Calculated properties

* diamond-cubic Ge (Fd-3m), As on Ge's site next to In on Ge's site, at the measured lattice, charge 0: DFT-r2SCAN (remark: such values missed their lab check; one k-point can split like atoms by about 0.3 eV) initial-state Ge 2p BE shift vs. the perfect crystal (avg. of 3 atoms, 3.1 Å from defect center) 0.35 eV, initial-state Ge 2p BE shift vs. the perfect crystal (avg. of 3 atoms, 3.2 Å from defect center) -0.43 eV, initial-state Ge 2p BE shift vs. the perfect crystal (avg. of 2 atoms, 4.2 Å from defect center) 0.08 eV, initial-state Ge 2p core-level binding energy shift relative to the pristine crystal, averaged over 3 atoms at 5.1 Å from the defect center (lower value of 2 inequivalent site types at that distance) -0.08 eV, initial-state ΔEB(Ge 2p) w.r.t. perfect crystal (avg. of 3 atoms at r = 5.1 Å from defect center, higher-valued of 2 site types at this r) 0.05 eV